First-principles data

When ReFe3 (space group P63/mmc) is calculated with DFT (PBE) (remark: doubtful: it includes the strain energy of another functional's geometry), the heat of formation is 0.00 eV atom⁻¹.
We ran DFT-LDA on a sheet of PbSiAs2 (space group R3m) (1 layer) (remark: doubtful: it includes the strain energy of another functional's geometry) and found that its heat of formation is 0.16 eV atom⁻¹.
We ran revPBE+D3(BJ) on IPZn<sub>2</sub> (space group R3m) (remark: doubtful: it includes the strain energy of another functional's geometry) and found that its heat of formation is -0.31 eV atom⁻¹.
We ran r2SCAN meta-GGA on O<sub>8</sub>Si<sub>2</sub>SnTi (space group P3m1) and found that its heat of formation is -2.62 eV atom⁻¹.
When O<sub>4</sub>TiW (space group P-42<sub>1</sub>m) is calculated with DFT (PBEsol) (remark: doubtful: it includes the strain energy of another functional's geometry), the heat of formation is -2.50 eV atom⁻¹.
We ran WC on Ag2TaNbO6 (space group R3) and found that its heat of formation is -2.11 eV atom⁻¹.
When a 2D sheet of MoSeTe (space group Pnma) (1L) is calculated with SevenNet-0 (machine-learned potential) (remark: doubtful: it includes the strain energy of another functional's geometry), the heat of formation is -0.46 eV atom⁻¹.
When HfNiSi<sub>2</sub> (space group Pmn2<sub>1</sub>) is calculated with DFT (PBEsol), the heat of formation is -0.66 eV atom⁻¹.